Within r²SCAN+rVV10, a freestanding (011)-oriented Hf₀.₅Zr₀.₅O₂ thin film 8 cation layers thick, cut from the ferroelectric orthorhombic Pca2_1 phase (polar axis along c, alternating Hf and Zr planes, clean surfaces) (remark: not checked against measurements; it may have no barrier to the lower form; only metastable) is found to have an effective coordination number in cation layer 7, counted from the positively polarized surface of 6.0 and an effective coordination number in cation layer 8, counted from the positively polarized surface of 5.3.